Calculated properties

1. (111)-oriented TaV₄W surface (F4̄3m), terminated by Ta over V: r²SCAN workfunction 4.06 eV
2. sudburyite (PdSb), (101̄1)-oriented surface, terminated by Pd over Sb: r²SCAN workfunction 4.54 eV
3. (102̄)-oriented Sc₇C₅ surface (C2/m), terminated by C over C and Sc: r²SCAN workfunction 3.53 eV
4. (100)-oriented Cu₂HfIn surface (Fm3̄m), terminated by 2 Cu over HfIn: r²SCAN workfunction 4.50 eV
5. (103)-oriented CaLaSn surface (I4/mmm), terminated by La over Sn: r²SCAN workfunction 2.31 eV
6. Sc4PSe2S (P2/m), (111) surface, ending in Sc4PSe2S over Sc4PSe2S: r²SCAN workfunction 3.05 eV
7. (100)-oriented ordered NiGe₀.₇₅Si₀.₂₅ surface (P2₁/m), terminated by half a layer of Ni over Ni: r²SCAN workfunction 4.79 eV
8. (101̄0)-oriented YCuSi surface (P6₃/mmc), terminated by CuSi over CuSi: r²SCAN workfunction 4.67 eV